{"compound": "TaW6Mo", "space_group": "R-3m", "method": "BLYP", "electronic density of states near the Fermi level (within about 0.4 eV) [states/eV per atom]": 0.425}
{"compound": "ZnTe", "space_group": "F-43m", "system": "(110) surface, 13.1 Å film", "experimental value": "ZnTe (F-43m): electron affinity = 3.5 eV (approximate value)", "method": "PBE", "conduction band minimum below the vacuum level [eV]": 3.66}
{"compound": "Tl3AsSe2S", "space_group": "Cm", "method": "GLLB-SC", "CBM effective mass [m_0]": 0.40}
{"compound": "vacancy-ordered double perovskite Cs2SnBr6", "space_group": "Fm-3m", "system": "Se substituting for Br, 16.7% Se", "method": "PBEsol", "average distance from the dopant site to its nearest neighbor [Å]": 2.572, "relative variation of the volume per atom [%]": -3.120}
{"compound": "lithium hafnium fluoride (Li2HfF6)", "space_group": "P-31m", "system": "neutral native Hf interstitial, 27-atom supercell, referenced to the pure elements", "method": "LDA", "remark": "doubtful: it includes the strain energy of another functional's geometry", "ΔE_f [eV]": 4.01}
{"compound": "Pb4Te3S", "space_group": "Pm-3m", "method": "HSE06", "remark": "doubtful: it includes the strain energy of another functional's geometry", "ΔH_mix relative to PbS (Fm-3m) and PbTe (Fm-3m) [meV/atom]": 63.84}
{"compound": "hafnium zirconium oxide (HfZrO4)", "space_group": "C2/m", "method": "PBE", "calculated band gap [eV]": 4.11}
{"compound": "Si3C2Ge", "space_group": "P3m1", "system": "(11-20) surface, 4.9 Å film", "method": "PBEsol", "electronic density of states near the Fermi level (within about 0.2 eV) [states/eV per atom]": 0.304}
{"compound": "cobalt nickel oxide (CoNiO4)", "space_group": "P2/m", "method": "PBE+D3(BJ)", "magnetic moment per atom [μ_B/atom]": 0.17}
{"compound": "strontium gold carbide (Sr2AuC)", "space_group": "Cmcm", "system": "(0 0 1) slab, 5.0 Å slab", "method": "PBEsol", "electronic density of states near the Fermi level (within about 0.2 eV) [states/eV per atom]": 1.469}
{"compound": "Cd3S2Se", "space_group": "P3m1", "system": "(11-20) slab, 6.4 Å slab", "method": "PBE", "ionisation energy [eV]": 5.81}
{"compound": "Pt3GeSi", "space_group": "Cmcm", "system": "Sn-on-Ge substitution, substitution level 1/6", "method": "PBE", "electronic density of states near the Fermi level (within about 0.4 eV) [states/eV per atom]": 0.328}
{"compound": "CoNi2Si6", "space_group": "Immm", "system": "(100) surface, 7.6 Å film", "method": "PBE", "surface formation energy [J m⁻²]": 1.35}
{"compound": "FeLiSSe", "space_group": "P3m1", "method": "LDA", "lattice parameter a [Å]": 3.509, "unit-cell parameter c [Å]": 6.405, "volumetric mass density [g cm⁻³]": 4.226, "avg. NN distance r_NN [Å]": 2.183, "shortest nearest-neighbor distance [Å]": 2.079}
{"compound": "Cd2ZnS2Se", "space_group": "I-4m2", "system": "(100) surface, 8.1 Å film", "method": "PBEsol+D3", "remark": "doubtful: it includes the strain energy of another functional's geometry", "surface formation energy [J m⁻²]": 0.62}
{"compound": "In2NAs", "space_group": "R3m", "system": "(11-20) slab, 5.8 Å slab", "method": "r2SCAN", "remark": "doubtful: it includes the strain energy of another functional's geometry", "surface formation energy [J m⁻²]": 0.55}
{"compound": "RuNi intermetallic", "space_group": "R-3m", "system": "Pt-on-Ni substitution, substitution level 1/16", "method": "PBE", "electronic density of states near the Fermi level (within about 0.4 eV) [states/eV per atom]": 1.478}
{"compound": "Zr2CN", "space_group": "R-3m", "system": "B-on-C substitution, substitution level 1/7", "method": "PBEsol", "electronic density of states near the Fermi level (within about 0.4 eV) [states/eV per atom]": 0.253}
{"compound": "SnPbSi2S6", "space_group": "R3", "method": "PET-OMAD-S (machine-learned potential)", "remark": "doubtful: the cell and its end members may not have kept one structure", "ΔH_mix relative to PbSiS3 (R3c) and SnSiS3 (R3c) [meV/atom]": 0.035}
{"compound": "VLi2O2F", "space_group": "C2/m", "system": "(1 1 0) slab, 7.9 Å slab", "method": "r2SCAN", "avg. NN distance r_NN [Å]": 1.910, "film thickness t from the outermost nuclear positions [Å]": 7.340, "shortest nearest-neighbor distance [Å]": 1.791}
{"compound": "cesium lutetium sulfide (CsLuS2)", "space_group": "P63/mmc", "system": "(11-20) slab, 7.9 Å slab", "method": "PBEsol", "calculated direct gap E_g,dir [eV]": 2.508}
{"compound": "Zn2CdS3", "space_group": "Cmc21", "method": "SevenNet-0 (machine-learned potential)", "ΔH_mix relative to CdS (P63mc) and ZnS (P63mc) [meV/atom]": 6.238}
{"compound": "Mg5Zn2O7", "space_group": "C2/m", "method": "MACE-MPA-0 (machine-learned potential)", "bulk modulus K [GPa]": 157}
{"compound": "CSi3", "space_group": "P-4m2", "system": "neutral vacancy on the Si sublattice (next to 2 C), 32 atoms/cell", "method": "PBEsol", "electronic density of states near the Fermi level (within about 0.4 eV) [states/eV per atom]": 0.205}